First-principles data

We ran HSE06 on FrCoF6 (No. 2) and found that its calculated least direct gap is 2.95 eV and its calculated band gap with spin-orbit coupling is 2.77 eV. When Cs3OCl (No. 62) is calculated with r2SCAN+rVV10, the energy above hull is 0.0 meV/atom, the cohesive energy is 2.97 eV/atom and the density is 4.50 g/cm³. We ran r2SCAN+rVV10 on Ni2Te3Se (No. 12) and found that its unscreened plasma energy of free electrons is 4.19 eV, its least unscreened plasma energy over polarisations is 4.09 eV, its lowest plasmon is 18.85 eV, its plasmonic quality −ε1/ε2 at 633 nm is 0.47, its sunlight absorbed by an opaque piece is 34 % and its daylight through a 10 nm film is 24 %. We ran r2SCAN on SrAgIn6 (P4/mmm) and found that its electrons per atom (filled shells, Ag 4d) is 9.7, its band centre from the Fermi level (filled shells, Ag 4d) is -5.51 eV, its electrons per atom (filled shells, In 5s) is 1.1, its band centre from the Fermi level (filled shells, In 5s) is -5.83 eV, its electrons per atom (filled shells, In 5p) is 2.2 and its band centre from the Fermi level (filled shells, In 5p) is -3.11 eV.